Formula  Space group  Case  Theory  Remark  Result  lab value
ordered Mg<sub>0.4</sub>Cd<sub>0.6</sub>S(100) surface  No. 119  8.2 Å film  HSE12s  -  electron affinity 3.6 eV  -
pseudolyonsite (Cu<sub>3</sub>V<sub>2</sub>O<sub>8</sub>)  -  P<sub>O</sub> (site 2 of 4), 1 in 16  HSE06  not the ground state; doubtful  calculated max. energy gap near E<sub>F</sub> 0.498 eV  undoped Cu3V2O8 (phase not stated): band gap = 2.28 eV (hydrothermal synthesis with PVP)